Calculations on monoclinic Y2FeGaO6 [P21/c] with r2SCAN+U yield a bulk modulus B of 197 GPa. Calculations on rhombohedral ZnGaPS [R3m] with r2SCAN+rVV10 yield a formation energy per atom of -0.7 eV per atom. With DFT (r2SCAN), we obtain for Co5Ni [C2/m] an average volume per atom of 11 Å³ per atom. With DFT (r2SCAN), we obtain for the (121) surface of Cd4BeTe5 [I-4] a surface energy γ of 0.4 J/m2. With DFT (r2SCAN), we obtain for Sr3YIr8 [R3m] an average volume per atom of 19 Å³ per atom. Calculations on the (101) surface of TiRhAs [Pnma] with DFT (PBEsol) yield a surface energy γ of 1.9 J/m2. With r2SCAN, from the optical spectrum, we obtain for cubic Ba5Rh6O18 [Im-3] an intraband plasma energy ħω_p of 0.51 eV. With r2SCAN+rVV10, we obtain for tetragonal Ga2Se5 [I4/m] an average volume per atom of 24 Å³ per atom.